First-principles data

formula & space group & method & permittivity at 633 nm (ε1) & permittivity at 633 nm (ε2) \\
\hline
Li3Ni4Ge4 & I-43m & DFT (r2SCAN) & 5.6 & 14 \\
AgTeF6 & P-31c & DFT (r2SCAN) & -0.85 & 2.6 \\